## silica (SiO$_2$), (001)-oriented film, ~9 Å thick, outermost O replaced by Se
PBE results
valence band maximum below the vacuum level: 6.45 eV

## hexagonal lanthanum chloride (0001) surface [P6$_3$/m, #176], 6.6 Å thick film
HSE06@PBE results
valence band maximum below the vacuum level: 7.82 eV

## wurtzite indium nitride (10$\bar{1}$0) surface, 12.2 Å thick film
HSE06 results
valence band maximum below the vacuum level: 5.58 eV

## ZrO2 [P42/nmc], (100) surface, 9.0 Å film
PBE results
valence band maximum below the vacuum level: 5.11 eV